According to DFT (PBEsol), YMgAl<sub>4</sub> (No. 216) has a calculated band gap of 0.0 eV.
According to DD-r2SCANH, BeZn<sub>3</sub>SeTe<sub>3</sub> (No. 25) has a calculated band gap of 2.5 eV.
At the optB88-vdW level, Zn2SSe (R3m) (-1% biaxial strain in the (0001) plane) shows a calculated band gap of 1.4 eV.
At the hybrid DFT (HSE06) level, In<sub>2</sub>AlGaSe<sub>4</sub> (No. 1) shows a calculated band gap of 1.2 eV.